Computed values

r²SCAN+rVV10 predicts that Cs2ZrCl6 (space group Fm-3m) has a magnetic moment of 0.0 μB/atom.

DFT (PBEsol) predicts that a (100) slab of Tb16AlP15 (terbium aluminum phosphide) (space group Im-3m) has a surface energy of 0.9 J/m2.

r²SCAN+rVV10 predicts that Na4AgCl5 (space group I4/m) has a density of 2.93 g/cm³, an energy above competing phases of 5 meV/atom and a cohesive energy of 3.27 eV/atom.

r²SCAN+U+rVV10 gives MgMnTi2O6 (magnesium manganese titanium oxide) (space group R3) a shear modulus of 84 GPa and a Young's modulus of 219 GPa.

r2SCAN meta-GGA gives CuSb2As (space group P4mm) a magnetic moment of 0.0 μB/atom.

r²SCAN+rVV10 predicts that CaVO2 (calcium vanadium oxide) (space group R-3m) has a magnetic moment of 0.0 μB/atom.

r²SCAN+rVV10 gives MgZnTeS (space group R3m) a volume of 25 Å³/atom.

r2SCAN meta-GGA predicts that Ca2BiScO6 (calcium bismuth scandium oxide) (space group P21/c) has a bulk modulus of 146 GPa.

r2SCAN meta-GGA gives Al2SiTe (space group I-42d) a shear modulus of 33 GPa and a Young's modulus of 83 GPa.

r2SCAN meta-GGA predicts that Pt9Ag17Ge (platinum silver germanide) (space group R3m) has a shear modulus of 43 GPa and a Young's modulus of 118 GPa.

r2SCAN meta-GGA predicts that intermetallic Y3Rh (space group Pnma) has a density of 5.63 g/cm³, an energy above competing phases of -7 meV/atom, a cohesive energy of 4.97 eV/atom and a states at Fermi level of 0.91 per eV per atom.

r2SCAN meta-GGA predicts that intermetallic Ca2Ir (space group I4/mcm) has a density of 5.99 g/cm³, an energy above competing phases of 53 meV/atom, a cohesive energy of 4.08 eV/atom and a states at Fermi level of 0.53 per eV per atom.